Simulation summary

At the DFT-PBEsol level, a (1 0 0) slab of alpha-ThSi2-type LaSi2 in I4_1/amd (thickness t = 4.3 Å) shows a work function of 3.01 eV. According to DFT-r2SCAN, a (11-20) slab of rhombohedral Hf4C3N in R-3m (thickness t = 4.9 Å) has a work function of 3.50 eV.